Simulation summary

When AlSc2As3 (P-6m2, no. 187) is calculated with PBEsol, the average volume per atom is 19.7 Å³ per atom.

When Hf9Ni5Ge8 (Immm) is calculated with PBE, the largest atomic spin magnetic moment is 0.000 μ_B.